crystal  space group  case  theory  remark  result
hexagonal zirconium titanium indium carbide ZrTiInC  P-6m2  -  rev-vdW-DF2  -  N(E) within ~0.2 eV of EF 0.305 states/eV per atom
cubic platinum iridium germanide PtIrGe  F-43m  -  PBEsol  -  N(E) within ~0.2 eV of EF 0.316 states/eV per atom; average vF 9.702 10⁵ m/s; unscreened plasma energy averaged over polarisation directions 7.100 eV; bulk resistivity × MFP, directional mean 9.756 10⁻¹⁶ Ω m²
monoclinic W3GeSi5  Cm  +3% strain along [010], no Poisson relaxation  PBE  doubtful  N(E) within ~0.2 eV of EF 0.108 states/eV per atom
tetragonal lanthanum yttrium titanium oxide LaYTi2O6  P4/mmm  fixed LaYAl2O6 cell  PBEsol  -  N(E) within ~0.2 eV of EF 0.325 states/eV per atom
Hf3Zr  Pmm2  -  r2SCAN  -  N(E) within ~0.2 eV of EF 0.682 states/eV per atom; average vF 3.907 10⁵ m/s
hexagonal Ga2SbBN4  P-6m2  -  r2SCAN  -  N(E) within ~0.2 eV of EF 0.222 states/eV per atom
orthorhombic platinum monogermanide  -  biaxial ε∥ = +1.5%, (001) plane  LDA  -  N(E) within ~0.2 eV of EF 0.245 states/eV per atom; strain-induced change in total energy 5.138 meV per atom; avg. in-plane stress (+ = tension) 3.469 GPa
WTi3Si2Ge2  Pmm2  -  PBEsol  -  N(E) within ~0.2 eV of EF 0.499 states/eV per atom